TaGa<sub>2</sub>SbO<sub>8</sub> in No. 65, at 6 gigapascals
functional: HSE06
unit-cell edge length a: 6.368 Å
lattice constant b: 6.538 Å
cell length c: 6.085 Å
volumetric mass density: 7.473 g/cm³
mean nearest-neighbour distance: 1.960 Å
shortest center-to-vertex distance in the Ga coordination polyhedron: 1.960 Å

Ta3Hf4 in I4/mmm
functional: GGA-PBEsol
DOS within ~0.2 eV of E<sub>F</sub>: 1.669 states/eV per atom
VRH shear modulus G: 36.42 GPa
isotropic Young's modulus in the Voigt–Reuss–Hill (VRH) scheme: 100.2 GPa
C<sub>11</sub>: 166.6 GPa
C<sub>12</sub>: 130.8 GPa
C<sub>13</sub>: 115.5 GPa

OsMoKO<sub>6</sub> in No. 149
functional: GGA-PBEsol
remark: doubtful: two programs disagree under PBEsol
largest local magnetic moment (spin contribution): 0.858 μ_B

ZnTe in No. 160
functional: GGA-PBEsol
C<sub>13</sub>: 27.62 GPa
C<sub>33</sub>: 97.82 GPa
C<sub>44</sub>: 19.98 GPa
Poisson's ratio ν<sub>H</sub> in the Hill approximation: 0.294
longitudinal wave speed c<sub>L</sub> in a polycrystal: 3.778 km/s
polycrystalline transverse sound velocity: 2.039 km/s
experimental value: ZnTe (F-43m): Poisson's ratio = 0.31, longitudinal speed of sound = 3.8 km/s (298 K)

InCu<sub>2</sub>Y<sub>2</sub> in No. 127, +2.4% [110] uniaxial strain
functional: r²SCAN
atomic volume: 21.3 Å³ per atom

Bi<sub>2</sub>O<sub>2</sub>Te in No. 139
functional: TM
DOS within ~0.2 eV of E<sub>F</sub>: 0.051 states/eV per atom

kyanite (Al2SiO5) in P-1, +1% biaxial strain in the (001) plane
functional: rigid-ion Morse (force field)
remark: doubtful: a label or description may not fit the structure that was computed
elastic strain energy: 1.914 meV atom⁻¹
half-trace of the in-plane stress tensor (compression negative): 3.313 GPa

Al<sub>4</sub>Co<sub>3</sub> in No. 139
functional: r²SCAN
atomic volume: 12.6 Å³ per atom

Ag in Im-3m
functional: HSE12s
DOS within ~0.2 eV of E<sub>F</sub>: 0.244 states/eV per atom
average Fermi velocity: 16.08 10⁵ m/s

NbKO<sub>3</sub> in No. 99, (110) plane strained biaxially by -2%
functional: DD-RSH-CAM
computed electronic band gap: 3.74 eV

HgGeSe in No. 156
functional: LDA
incompressibility: 53 GPa

Ni<sub>4</sub>Pd<sub>3</sub>Co<sub>2</sub> in No. 12
functional: r²SCAN
total magnetic moment per atom: 0.86 μ_B/atom